- C10H13ClN4O (Cc): r2SCAN+rVV10 energy above the hull (EAH) 216 meV/atom, energy of cohesion 4.68 eV atom⁻¹, calculated density 1.54 g/cm^3